Computed values

r²SCAN run on LiGeSe2 (P-1) finished: formation energy = -0.7 eV/atom
r²SCAN run on Zr4PtAu (P4/mcc) finished: formation energy = -0.6 eV/atom
r²SCAN run on Hf2ZrNi2 (P4/mbm) finished: formation energy = -0.3 eV/atom
r²SCAN run on CoNi6Ga (P4/mmm) finished: formation energy = -0.1 eV/atom
r²SCAN run on Ba5Dy8Zn4O21 (I4/m) finished: formation energy = -3.2 eV/atom
r²SCAN run on double perovskite Sr2YBiO6 finished: formation energy = -2.7 eV/atom
r2SCAN+rVV10 run on C10H10N2 (Fdd2) finished: formation energy = 0.0 eV/atom
r²SCAN run on ScHf3Al8 (R3m) finished: formation energy = -0.5 eV/atom
r²SCAN run on Ba3Pt2Zn4 (C2/m) finished: formation energy = -0.5 eV/atom
r²SCAN run on K4ScPu3O12 (Im-3m) finished: formation energy = -2.7 eV/atom
r²SCAN run on Mg3VNi2 (Fd-3m) finished: formation energy = -0.1 eV/atom
r2SCAN+rVV10 run on Y8IrS3 (P63mc) finished: formation energy = -1.3 eV/atom
r²SCAN run on Sc4PdPt5 (C2/m) finished: formation energy = -1.2 eV/atom
r2SCAN+U run on RbNaUBr6 (P-31c) finished: formation energy = -1.8 eV/atom
r²SCAN run on ScZr2Ni9 (P4/mmm) finished: formation energy = -0.4 eV/atom
r²SCAN run on CaY5 (P-62m) finished: formation energy = 0.0 eV/atom